Computed values

La6SnSb2Te3 (space group No. 12) | r2SCAN+rVV10 | NN La–Sn separation 3.19 Å | NN La–Sb separation 3.22 Å | NN La–Te separation 3.29 Å
C5H22B11NSn (space group No. 2) | r2SCAN+rVV10 | NN H–C separation 1.09 Å | NN H–B separation 1.19 Å | NN N–C separation 1.29 Å | NN N–B separation 1.55 Å | NN Sn–C separation 2.11 Å
Y2FeIr4P3 (space group P-4m2) | r2SCAN meta-GGA | NN Ir–P separation 2.26 Å | NN Fe–Ir separation 2.40 Å | NN Y–P separation 3.07 Å
Cs4Cu6S5 (space group P31m) | r2SCAN+rVV10 | NN Cu–S separation 2.14 Å | NN Cs–S separation 3.42 Å
TlBBr3 (space group No. 14) | r2SCAN+rVV10 | nearest-neighbour spacing d(B–B) 1.70 Å | NN B–Br separation 2.06 Å | NN Tl–Br separation 3.37 Å
Rb2O2H2SeCl4 (space group No. 36) | r2SCAN meta-GGA | NN O–H separation 0.96 Å | NN O–Se separation 1.62 Å | NN H–Cl separation 2.43 Å | NN Se–Cl separation 2.47 Å | NN Rb–O separation 3.00 Å
Fr2ThPo3 (space group No. 12) | r2SCAN+rVV10 | NN Th–Po separation 3.24 Å | NN Fr–Po separation 3.73 Å
MnPO4 (space group No. 15) | r2SCAN+U | NN P–O separation 1.52 Å | NN Mn–O separation 1.88 Å
BiCu2RuO6 (space group C2/c) | r2SCAN meta-GGA | NN Cu–O separation 1.87 Å | NN Ru–O separation 1.92 Å | NN Bi–O separation 2.13 Å
BaMg4In8 (space group I4/mmm) | r2SCAN meta-GGA | NN Mg–In separation 3.03 Å | nearest-neighbour spacing d(In–In) 3.12 Å | NN Ba–In separation 3.61 Å
KNaTaCl6 (space group P-31c) | r2SCAN+rVV10 | NN Ta–Cl separation 2.42 Å | NN Na–Cl separation 2.76 Å | NN K–Cl separation 3.07 Å
Gd2Ni2Cu (space group No. 71) | r2SCAN meta-GGA | NN Ni–Cu separation 2.49 Å | NN Gd–Ni separation 2.81 Å
Y4AuC2S (space group No. 187) | r2SCAN meta-GGA | NN Y–C separation 2.51 Å | NN Y–S separation 2.84 Å | NN Y–Au separation 3.02 Å
Mg3Sb2 (space group R-3c) | r2SCAN+rVV10 | NN Mg–Sb separation 2.83 Å
TaCrB2 (space group No. 38) | r2SCAN meta-GGA | nearest-neighbour spacing d(B–B) 1.80 Å | NN Cr–B separation 2.26 Å | NN Ta–B separation 2.32 Å
Ti4Au3Al2 (space group C2/m) | r2SCAN meta-GGA | NN Au–Al separation 2.57 Å | NN Ti–Al separation 2.72 Å | NN Ti–Au separation 2.75 Å
BaAu2Sn4 (space group No. 136) | r2SCAN meta-GGA | NN Au–Sn separation 2.84 Å | NN Ba–Au separation 3.57 Å
Mg2Pt3Ge2 (space group No. 160) | r2SCAN meta-GGA | NN Mg–Pt separation 2.59 Å | NN Pt–Ge separation 2.62 Å
Ba8IrPdAu2 (space group P2/m) | r2SCAN meta-GGA | NN Ba–Ir separation 3.05 Å | NN Ba–Pd separation 3.16 Å | NN Ba–Au separation 3.26 Å
SrAlSi2 (space group No. 62) | r2SCAN meta-GGA | nearest-neighbour spacing d(Si–Si) 2.40 Å | NN Al–Si separation 2.48 Å | NN Sr–Si separation 3.22 Å
Ni2MnFe3(PO4)6 (space group No. 146) | r2SCAN+U | NN P–O separation 1.51 Å | NN Mn–O separation 1.85 Å | NN Fe–O separation 1.89 Å | NN Ni–O separation 2.09 Å
YbBO2(OH) (space group P21/c) | r2SCAN meta-GGA | NN H–O separation 1.01 Å | NN B–O separation 1.36 Å | NN Yb–O separation 2.33 Å
Ag3Sc3TiS8 (space group No. 166) | r2SCAN meta-GGA | NN Ti–S separation 2.47 Å | NN Sc–S separation 2.58 Å | NN Ag–S separation 2.77 Å
La2PdGa2 (space group No. 12) | r2SCAN meta-GGA | nearest-neighbour spacing d(Ga–Ga) 2.46 Å | NN Pd–Ga separation 2.61 Å | NN La–Ga separation 3.12 Å | NN La–Pd separation 3.16 Å
Te3Br (space group No. 2) | r2SCAN+rVV10 | nearest-neighbour spacing d(Te–Te) 2.82 Å | NN Te–Br separation 3.00 Å
LaNiGa2Ge (space group No. 44) | r2SCAN meta-GGA | nearest-neighbour spacing d(Ga–Ga) 2.46 Å | NN Ni–Ge separation 2.49 Å | NN La–Ge separation 3.21 Å
LiCa2TcN4 (space group Pmn21) | r2SCAN meta-GGA | NN Tc–N separation 1.77 Å | NN Li–N separation 1.95 Å | NN Ca–N separation 2.27 Å
K2Cu2MnTe4 (space group No. 12) | r2SCAN+rVV10 | NN Cu–Te separation 2.59 Å | NN Mn–Te separation 2.79 Å | NN K–Te separation 3.47 Å
ScZr2NbC4 (space group No. 10) | r2SCAN meta-GGA | NN Nb–C separation 2.26 Å | NN Sc–C separation 2.31 Å | NN Zr–C separation 2.31 Å
Ag2In3Sn4 (space group No. 12) | r2SCAN meta-GGA | NN Ag–Sn separation 2.80 Å | NN Ag–In separation 2.97 Å | NN In–Sn separation 3.09 Å
Ti5Nb (space group No. 65) | r2SCAN meta-GGA | NN Ti–Nb separation 2.79 Å | nearest-neighbour spacing d(Ti–Ti) 2.85 Å
La2OSe2 (space group No. 72) | r2SCAN meta-GGA | NN La–O separation 2.39 Å | NN La–Se separation 3.04 Å